DFT results

[DFT-PBEsol] tetragonal (P42/nmc) Hf0.5Zr0.5O2 with Gd on 6.25% of the cation sites and compensating vacancies on 1.56% of the O sites, clamped to the polar phase's (001) plane at -3% biaxial strain, in its own lowest orientation, one quasi-random Hf15Zr15Gd2O63 cell (remark: the same calculation in r2SCAN+rVV10 missed its lab check): ΔE vs. polar Pca21 film = -14.4 meV per formula unit
[DFT-PBEsol] tetragonal (P42/nmc) ZrO2 with Ba on 3.12% of the cation sites and compensating vacancies on 1.56% of the O sites, clamped to the polar phase's (001) plane at -2% biaxial strain, in its own lowest orientation, one quasi-random Zr31BaO63 cell (remark: the same calculation in r2SCAN+rVV10 missed its lab check): ΔE vs. polar Pca21 film = 22.8 meV per formula unit